CsNaH2 (R3m, rhombohedral); DFT (PBEsol); C33 43.38 GPa; C44 5.83 GPa; polycrystalline Poisson's ratio ν (Hill average) 0.340; aggregate compressional wave velocity VP 2.699 km/s; vt (polycrystal) 1.330 km/s; θD from elastic constants 160.8 K
Ti2Pd2Au2InAl (P-4m2, tetragonal); DFT (PBEsol); C33 175.4 GPa; C44 73.53 GPa; polycrystalline Poisson's ratio ν (Hill average) 0.398; aggregate compressional wave velocity VP 4.333 km/s; vt (polycrystal) 1.785 km/s; θD from elastic constants 237.9 K
MnZnSe2 (P-4m2); r²SCAN+rVV10 (remark: not the ground state); C33 20.30 GPa; C44 17.02 GPa; maximum local spin moment 4.403 μ_B; polycrystalline Poisson's ratio ν (Hill average) 0.243
Sb2AlP2As (P-3m1, trigonal); HSE06 hybrid DFT; C33 136.2 GPa; C44 63.17 GPa; polycrystalline Poisson's ratio ν (Hill average) 0.295; aggregate compressional wave velocity VP 5.138 km/s; vt (polycrystal) 2.769 km/s; θD from elastic constants 336.1 K
BaSrCu2S2F2 (P4mm, tetragonal); DFT (PBEsol); C33 103.1 GPa; C44 40.78 GPa; polycrystalline Poisson's ratio ν (Hill average) 0.293; aggregate compressional wave velocity VP 4.665 km/s; vt (polycrystal) 2.524 km/s; θD from elastic constants 324.6 K
Zr2NiIn (P4/mmm, tetragonal); HISS; C33 176.1 GPa; C44 23.14 GPa; polycrystalline Poisson's ratio ν (Hill average) 0.407; aggregate compressional wave velocity VP 4.443 km/s; vt (polycrystal) 1.757 km/s; θD from elastic constants 222.6 K
CuAg (P6/mmm, hexagonal); DFT (PBEsol); C33 171.1 GPa; C44 23.07 GPa; polycrystalline Poisson's ratio ν (Hill average) 0.360; aggregate compressional wave velocity VP 4.146 km/s; vt (polycrystal) 1.938 km/s; θD from elastic constants 257.1 K
Sc2ZrGaC (P4/mmm, tetragonal); HISS; C33 330.2 GPa; C44 95.68 GPa; polycrystalline Poisson's ratio ν (Hill average) 0.171; aggregate compressional wave velocity VP 7.402 km/s; vt (polycrystal) 4.662 km/s; θD from elastic constants 586.5 K